Calculated properties

Within r2SCAN meta-GGA, SrCu3O4 (Cmmm) (uniaxial ε_[010] = -1.5%, ε_⊥ = 0) is found to have a magnetization M of 0.1 μB/atom.
Within N12, Li2MgZnH6 (R3) (at 12 GPa) is found to have a wavenumber of the lowest-lying optical phonon at the Brillouin zone centre (negative if imaginary) of 167.9 cm-1, a mean electronic dielectric constant ε_∞ of 5.022, a n_avg (long-wavelength limit, mean over directions) of 2.241 and a n_e − n_o of 0.027.
Within rMS-RPBEl, Ta2SbAsO10 (P-4) is found to have a volume per atom of 14 Å^3/atom.
NiCu (Pm-3m) was studied in AM05, where its volume per atom equals 11 Å^3/atom.
Within PET-MAD-S 1.6 (machine-learned potential), BeZn2O3 (Imm2) is found to have a volume per atom of 10 Å^3/atom.
Within r2SCAN meta-GGA, GaAl5N5As (R3) is found to have a polycrystalline transverse sound velocity of 4.953 km/s and a θ_D from elastic constants of 712.2 K.
CuGa7 (Fm-3m) was studied in DFT-LDA, where its E_f equals 0.1 eV atom⁻¹.
Within r2SCAN meta-GGA, D019 WCo3 (P6_3/mmc) (ε_[0001] = -2%, uniaxial) is found to have a DOS within ~0.2 eV of E_F of 0.623 states/eV per atom, a spin polarisation in the vicinity of the Fermi level of 14.45 %, a largest on-site spin moment of 0.585 Bohr magnetons, an energy relative to the unstrained structure of 5.480 meV atom⁻¹ and a uniaxial stress σ (positive in tension) of -7.175 GPa.
Within PET-MAD-S 1.6 (machine-learned potential), Ba2Cu3S5 (Cmmm) (+1% isotropic strain within the (001) plane) is found to have a volume per atom of 24 Å^3/atom.
Ac2NTeI (C2/m) was studied in PET-MAD-S 1.6 (machine-learned potential), where its shear modulus (VRH average) equals 17.15 GPa, its modulus of elasticity (Hill average) equals 43.05 GPa, its highest Gamma-point phonon wavenumber of the calculated cell equals 428.8 cm-1, its Poisson's ratio (Hill) equals 0.255, its polycrystalline longitudinal elastic wave velocity v_l equals 2.734 km/s and its polycrystalline transverse sound velocity equals 1.567 km/s.
AlB2PAs2 (Imm2) (ε_[010] = -2%, uniaxial) was studied in r2SCAN meta-GGA, where its volume per atom equals 16 Å^3/atom.
Measurements on La2O3 (C-form, Ia-3) find an optical gap of 5.6 eV (film, onset of strong absorption, UV absorption edge). Within HSE06 hybrid DFT, hexagonal La2O3 (+2.4% isotropic strain within the (10-10) plane) is found to have a calculated direct band gap of 5.376 eV.
Within HSE06 hybrid DFT, CdZn3S3Te (P3m1) is found to have a wavenumber of the lowest-lying optical phonon at the Brillouin zone centre (negative if imaginary) of 40.49 cm-1.
Within HISS+SOC, MgZn3S4 (P-43m) is found to have a volume per atom of 20 Å^3/atom.
Within DD-r2SCANH+SOC, MgCd2AsClI2 (Pm) is found to have a calculated energy band gap of 2.6 eV.
Within GGA-PBEsol, gamma-Mg2GeO4 is found to have an E_f of -2.5 eV atom⁻¹.